DFT results

formula, case, method, remark, result
dissociation of adsorbed NH3 into adsorbed NH2 and H on NH-precovered Mo(110) (7.1 NH per nm²), 1.12 nm² surface supercell, r2SCAN+rVV10//rev-vdW-DF2, the same calculation in rev-vdW-DF2 missed its lab check on clean surfaces' barriers; the layer has a lower arrangement that the search missed; counts from the reactant's rearranged layer; the search may have missed a lower arrangement of the layer; any barrier to entering the layer is left out, transition-state energy relative to the gas-phase reactant -0.15 eV
a-Al2O3/a-InGaZn4O7 stack, In atom (bonded to 6 O at 2.13 to 2.32 Å; 0.7 Å into the amorphous InGaZn4O7 from the interface) in a stack, PBEsol ΔSCF on HSE06 geometries, atoms' shifts narrowly missed their lab check; one small model of the interface, In 3d core-level shift with respect to the mean binding energy in the a-InGaZn4O7 interior 0.36 eV; initial-state contribution to the In 3d core-level shift relative to the mean line inside the amorphous InGaZn4O7 0.27 eV; electronic relaxation contribution to the In 3d BE shift from the average over interior indium atoms of the amorphous InGaZn4O7 0.09 eV
elementary step SiBr2Cl* + * → SiBr2* + Cl* on Mo3Si(110) with Si termination, -, harmonic transition-state theory on RPBE//rev-vdW-DF2, -, "log10 of the rate constant of the forward reaction in s⁻¹ at 200 °C 8.1; log10 of the rate constant of the forward reaction in s⁻¹ at 300 °C 8.9; log10 of the rate constant of the forward reaction in s⁻¹ at 400 °C 9.5; 300 °C reverse rate constant per site at unit coverages, log10(k/s⁻¹) 10.2"
initially clean Si(100)-p(2×2) with buckled dimers after adsorption of 6.8 H atoms per nm², "removal of one surface atom as SiH2(g), surface unit cell of 1.18 nm²", rev-vdW-DF2//r2SCAN+rVV10, not checked against measurements; an upper bound, "energy of removal at the most favourable site found, using surface ligands where any are needed 6.06 eV"